{"compound": "ordered Sn₀.₂₅Si₀.₂₅Ge₀.₅", "space_group": "P3m1, No. 156", "system": "neutral antisite Sn on the Ge sublattice (Sn_{Ge}) (site 1 of 6), 36-atom cell, chemical potentials of the pure elements", "method": "MACE-MPA-0 (machine-learned potential)", "defect formation energy [eV]": 0.09}
{"compound": "InSbSe₃", "system": "neutral Se vacancy (V_{Se}) (next to 3 Sb) in a sheet, 35-atom cell, chemical potentials of the pure elements", "method": "DFT (r2SCAN)", "defect formation energy [eV]": 1.57}